crystal  case  functional  remark  result
bare Cu(111) surface  reaction Ru(PhEt)(Et-chd) → Ru(PhEt)* + Et-chd* (Ru(PhEt)(Et-chd) = (1-ethyl-1,4-cyclohexadiene)(ethylbenzene)ruthenium), 1.48 nm² supercell, gas pressure 10 Pa  transition-state theory on r²SCAN+rVV10  this method missed its lab check on sticking probabilities; a higher saddle may lie on the way; its electronic state is in doubt; the path was followed in a higher electronic state; the saddle covers only part of the step; the saddle may be that of another motion  Arrhenius activation energy E_a with the adsorbed state as initial state, T = 250 °C 0.99 eV; lg(A/s⁻¹) for the forward reaction of the adsorbed reactant, T = 250 °C 14.5; log10(k/s⁻¹) from the adsorbed state at 250 °C 5.0; log10 of the reverse rate constant in s⁻¹ at 250 °C -2.9; log10 of forward reaction events per site per second at 250 °C, disregarding the reverse reaction 3.2
4H-SiC(0001), with one OH on each top Si atom  reaction O-H* + RuCp2 → O-Ru(C5H5)* + CpH (RuCp2 = bis(cyclopentadienyl)ruthenium), 0.98 nm² cell, gas at 10 Pa  transition-state theory on HSE06-D3(BJ)//r²SCAN+rVV10  r2SCAN+rVV10 missed its lab check on sticking probabilities; a lower path may exist; on the hexagonally stacked one of this polytype's two terraces  Arrhenius activation energy E_a with the adsorbed state as initial state, T = 250 °C 3.03 eV; log10(k/s⁻¹) from the adsorbed state at 250 °C -16.8; log10 of the reverse rate constant in s⁻¹ at 250 °C -1.4; log10 of the reactive sticking coefficient at 250 °C -28.4